First-principles data

| crystal | space group | system | theory | remark | result |
|---|---|---|---|---|---|
| Ir3Fe3Cu2 | Cmmm | - | r2SCAN meta-GGA | - | magnetic moment 1.45 μ_B/atom |
| TiCo₄Cu₃ | No. 139 | external pressure of 9 GPa | r2SCAN meta-GGA | doubtful | D_calc 8.776 g/cm³; mean NN distance 2.468 Å; average of the 8 shortest interatomic distances from the Cu site 2.498 Å |
| NiNbGe₂ | No. 129 | ↑↓↑↓ spin stacking of (001) planes | DFT (PBEsol) | - | magnetic moment 0.00 μ_B/atom |
| BaSrScSbO6 | R3 | - | DD-r2SCANH | - | calculated smallest direct gap 6.580 eV |
| Mn₆Co₇ | No. 166 | external pressure of 4 GPa | DFT (PBEsol) | doubtful: the cells may be in different spin or electronic states, so their differences needn't come from the stated change | magnetic moment 0.37 μ_B/atom |
| NbCo₃ | No. 139 | - | MACE-MPA-0 (machine-learned potential) | - | volume per atom 12.4 Å³/atom |
| YGaCu2O2Se2 | P4mm | - | MACE-MPA-0 (machine-learned potential) | - | lowest zone-center optical phonon frequency (negative if imaginary) -31.24 cm^-1 |
| Rb₃TaS₄ | No. 217 | constrained to the Rb₃TaSe₄ lattice | HSE06 hybrid DFT | - | mean NN distance 2.716 Å; mean distance between the S site and its first-shell neighbors 2.284 Å |